Simulation summary

HSE06 hybrid DFT gives CsScSe2 in C2/c a formation enthalpy of -1.71 eV/atom. r2SCAN meta-GGA gives trigonal Ta14HgGa3SnC10 in No. 156 a weighted surface energy of the Wulff shape of 1.02 J/m2, a proportion of the equilibrium particle surface occupied by the dominant facet type of 68 %, a flatness of the Wulff polyhedron of 3.8, an elongation of the Wulff shape of 1, a sphericity (Wulff construction) of 0.66 and a formation energy of a 5-nanometer particle of -0.439 eV/atom. r2SCAN meta-GGA predicts that Nb4MoO13 in Pm has a G of 56 GPa and a modulus of elasticity of 149 GPa. r2SCAN meta-GGA predicts that triclinic MgMo3Te4 in No. 2 has a ρ_calc of 6.75 g/cm^3 and a cohesive energy of the solid of 3.89 eV/atom. r2SCAN meta-GGA predicts that trigonal OsBeSi in No. 151 has a net magnetic moment μ of 0.00 μB per atom. DFT (PBEsol) predicts that a (21-30)-oriented hexagonal La6IrGa2 surface in No. 189 has a surface energy of 0.92 J/m2. r2SCAN meta-GGA gives rhombohedral ThTaN3 in No. 161 a ρ_calc of 11.39 g/cm^3, a decomposition energy (negative if stable) of 12 meV/atom and a cohesive energy of the solid of 7.35 eV/atom. r2SCAN meta-GGA predicts that a (601)-oriented orthorhombic Lu2Zn4HfO4S5 surface in No. 21 has an IP of 5.92 eV. r2SCAN meta-GGA gives Pb3Y4F18 in P-421c a net magnetic moment μ of 0.00 μB per atom. an optimally tuned hybrid with spin-orbit coupling gives AcWO4Cl in C2/m a calculated band gap of 7.04 eV. r2SCAN meta-GGA predicts that the (112) surface of Ni4Pd2In2N in I4/mmm (no spin) has a work function of 4.63 eV. r2SCAN meta-GGA gives orthorhombic LaNiGa3 in No. 65 a volume of 19.8 Å³ per atom. r2SCAN+rVV10 predicts that In2Sn2Te3 in R-3m has a volume of 31.3 Å³ per atom. r2SCAN meta-GGA predicts that NaBaZrSbO6 in R3 has a lowest E_f (antisite pair) of 0.07 eV. r2SCAN+rVV10 predicts that a neutral V_{Te} center in tetragonal BaSr4Te5 in No. 139 (Te-rich) has a formation energy of 4.52 eV. HSE06 hybrid DFT gives orthorhombic BaSb2Te4 in No. 62 a calculated smallest direct gap of 0.78 eV and a calculated SOC-corrected band gap of 0.42 eV. r2SCAN+rVV10 gives SeO2 in Pna21 a calculated band gap of 2.99 eV. r2SCAN+rVV10 predicts that rhombohedral Li2SbAsO6 in No. 146 has a net magnetic moment μ of 0.00 μB per atom. r2SCAN meta-GGA predicts that a (110)-oriented tetragonal ZnGa2GeN4 surface in No. 121 has a surface energy of 1.99 J/m2. r2SCAN meta-GGA predicts that a (1-20)-oriented triclinic LaBN2 surface in No. 2 has a surface energy of 1.23 J/m2. r2SCAN+rVV10 predicts that a (111)-oriented cubic PaRu2In surface in No. 225 has a surface energy of 1.59 J/m2. DFT (PBEsol) predicts that orthorhombic HfZn in No. 63 has a G of 65 GPa and a modulus of elasticity of 165 GPa. r2SCAN meta-GGA gives tetragonal Ac2Pd2Pb in No. 127 a formation enthalpy of -0.86 eV/atom. r2SCAN meta-GGA gives GdCu11(PO4)4 in Pm a calculated band gap of 0.00 eV. r2SCAN+rVV10 gives orthorhombic cadmium hydroxide fluoride in No. 19 a net magnetic moment μ of 0.00 μB per atom. r2SCAN meta-GGA gives tetragonal Hf4Ta4Si9P3S4 in No. 99 a volume of 15.9 Å³ per atom. HSE06 hybrid DFT predicts that orthorhombic Ca2CoFeO5 in No. 46 has a calculated smallest direct gap of 2.45 eV. r2SCAN meta-GGA predicts that hexagonal NiPt2GaSb2 in No. 194 has a formation enthalpy of -0.47 eV/atom. r2SCAN+rVV10 predicts that a (0001)-oriented rhombohedral AcMg3Sb3 surface in No. 148 has a surface energy of 0.78 J/m2. r2SCAN+rVV10 gives orthorhombic copper dichloride in No. 58 a ρ_calc of 3.52 g/cm^3, a decomposition energy (negative if stable) of 6 meV/atom and a cohesive energy of the solid of 3.05 eV/atom. As measured, CuCl2 (C2/m) has a density of 3.39 g/cm³ (293 to 298 K) and a cohesive energy of 192.4 kcal/mol (298 K). r2SCAN meta-GGA predicts that a (150)-oriented orthorhombic CaAu surface in No. 63 has a surface energy of 0.75 J/m2. r2SCAN meta-GGA gives a (10-10)-oriented hexagonal ZnGa6ON6 surface in No. 173 a surface energy of 1.63 J/m2.